Computed values

Crystal; Case; Functional; Remark; Change in s-orbital occupation in the atomic sphere relative to the same atom in the defect-free structure
amorphous InGaZnO4 (cooled at 3 K/ps); "In atom (with a share of the trapped electrons; neighbours O at 2.11, 2.26, 2.28 and 2.52 Å; nearest metal Ga at 2.64 Å; 2.87 Å from the defect) at interstitial H (charge -1; as a hydroxyl; nearest metals Ga at 2.4 Å, Ga at 2.4 Å, In at 2.6 Å, In at 2.7 Å and In at 2.9 Å)"; r2SCAN; "a learned potential made the glass; metals trap two of the electrons, and in HSE06 such forms are almost never as stable as charge +1"; 0.20